First-principles data

| Compound | System | Functional | Remark | Result |
|---|---|---|---|---|
| Pd diffusion along the Σ5 (310)[001] symmetric tilt grain boundary in fcc Rh | - | PBEsol | the same calculation in r2SCAN missed its lab check | segregation energy, E_seg, with respect to the most stable bulk site in Rh (negative for attraction) -0.36 eV |
| monoclinic Ga2O3 | mercury-on-gallium substitution, charge +1, spin 1, on the Ga site with 6 O at a mean 2.00 Å, about Cs symmetry, nucleus: O with 3 Ga at 1.89 to 2.08 Å and 1 Hg at 2.20 Å, 2.2 Å from the atom with the most spin, mean of 2 alike | HSE06 | - | p-projected spin magnetization within the atom's PAW sphere 0.172 electrons |
| amorphous In-Ga-Zn-O (In:Ga:Zn = 3:2:1) | O atom (neighbours In at 2.03 Å (which has 4 O), Ga at 2.12 Å (4 O), In at 2.15 Å (6 O), In at 2.28 Å (5 O); 2.33 Å from the defect) at an O vacancy holding one H (charge +1; as H on metal; the missing O was bonded to 1 In, 1 Ga and 1 Zn; nearest metals Ga at 1.8 Å, Zn at 1.9 Å, In at 2.3 Å, Ga at 3.2 Å and Ga at 3.5 Å) | LAK on r²SCAN geometries | such values missed their lab check; a learned potential made the glass | ¹⁷O quadrupole coupling constant (C_Q) -1.93 MHz; quadrupolar asymmetry parameter η_Q 0.64 |
| Al(Me-amd)Cl2 adsorbed on Al/Ir-terminated IrAl(110) | Me-amd: N,N'-dimethylacetamidinate | r²SCAN+rVV10//rev-vdW-DF2 | the same calculation in rev-vdW-DF2 missed its lab check on binding energies | Gibbs free energy change on adsorption (harmonic) at 400 °C and 10 Pa -0.03 eV |
| Hf–N bond cleavage in Hf(OH)3-NH2 (a cluster model of an oxidized hafnium nitride surface) by OH⁻ in aqueous solution | 3 further explicit waters, etchant at 1 mol/L, hydrolysis | ωB97M-V/SMD//B3LYP-D4 | this method missed its lab check; includes the metal's uptake of water; the metal may hold too few waters | ΔG(separated reactants → reactant complex) at 25 °C -149.6 kJ/mol; transition-state Gibbs energy with respect to the separated reactants (Hf–N scission, 25 °C) -102.6 kJ/mol; relative Gibbs energy of the post-reaction complex (25 °C, separated reactants as zero) -135.1 kJ/mol |
| the reaction Si2Cl6* → SiCl2SiCl3* + Cl* on Ni-terminated δ-Ni2Si(100) (axes b < a < c) precovered with 22.9 Ni per nm² | 1.05 nm² cell | RPBE//rev-vdW-DF2 | the saddle is mainly another motion than the bond's breaking | apparent activation energy relative to the gas-phase reactant 0.62 eV |
| cobalt substituting for silicon at the Σ5 (310)[001] symmetric tilt grain boundary in fluorite NiSi2 | substituting for Si 1.2 Å from the boundary plane, one solute atom per 0.92 nm² | r2SCAN | not checked against measurements | segregation energy from substitutional solution in the NiSi2 bulk (negative when the solute is bound) 0.10 eV |
| reactant-complex minimum on the gas-phase potential energy surface for the oxidative addition Ru(CH2CHCH2)2 + CH4 → RuH(CH2CHCH2)2(CH3) | singlet | ωB97X-D3(BJ) | - | carbon–hydrogen distance for the bond that the reaction cleaves 1.12 angstrom; carbon-hydrogen bond order from Mayer analysis for the bond that the reaction breaks 0.88; ruthenium–carbon distance for the bond that the reaction forms 2.56 angstrom; Ru-C Mayer bond order (bond formed by the reaction) 0.21; ruthenium–hydrogen distance for the bond that the reaction forms 2.04 angstrom; Ru-H Mayer bond order (bond formed by the reaction) 0.12 |
| amorphous indium-gallium oxide (2:1 In:Ga) | In atom (bonded to 5 O and 1 H; to 6 O without the defect; 1.97 Å from the defect) at an O vacancy holding one H (charge +1; as H on metal; the missing O was bonded to 4 In; nearest metals In at 2.2 Å, In at 2.2 Å, In at 2.5 Å, In at 2.6 Å and Ga at 3.6 Å) | r2SCAN | not checked against measurements; a learned potential made the glass; without the cell's charged background, about 0.2 eV higher per unit of positive charge; with the core hole its sign may differ | In 1s BE shift (initial state only) vs. mean In BE of the defect-free film 0.03 eV; In 1s binding energy shift in the initial-state approximation, relative to the same atom without the defect 0.31 eV |
| OH-terminated α-cristobalite SiO2(101) with 4.9 OH nm⁻² as single silanols | reaction Ga-O-H* + ZnEt2 → Ga-O-ZnEt* + C2H6 (next cycle's ligand exchange; following O-H* + GaMe3 → O-GaMe2* + CH4 and then O-GaMe2* + H2O → O-GaMe(OH)* + CH4 and then O-GaMe(OH)* + H2O → O-Ga(OH)2* + CH4; the grafted Ga is bonded to one O and one OH of the surface), 1.63 nm² cell | HSE06-D3(BJ)//r²SCAN+rVV10 | the starting surface has a lower form | energy of the slab's lowest unoccupied state relative to the vacuum level after reaction and removal of any gas-phase product -1.53 eV |
| product complex of the gas-phase ligand exchange Hf(N(CH3)2)4 + Al(CH3)3 → Hf(N(CH3)2)3(CH3) + Al(N(CH3)2)(CH3)2 | singlet | PBE0-D3(BJ)//ωB97X-D3(BJ) | not checked against measurements | ΔH(298 K) relative to separated reactants -155.7 kJ/mol |
| gaseous SiMeF2 | name: difluoro(methyl)silicon | G0W0@ωB97X-D3(BJ)//ωB97X-D3(BJ) | not checked against measurements | ionization energy of occupied level 7, counted from the highest, degenerate levels grouped 15.8 eV; ionization energy of occupied level 8, counted from the highest, degenerate levels grouped 16.5 eV; ionization energy of occupied level 9, counted from the highest, degenerate levels grouped 16.7 eV; ionization energy of occupied level 10, counted from the highest, degenerate levels grouped 17.5 eV; ionization energy of occupied level 11, counted from the highest, degenerate levels grouped 19.2 eV; ionization energy of occupied level 12, counted from the highest, degenerate levels grouped 23.5 eV |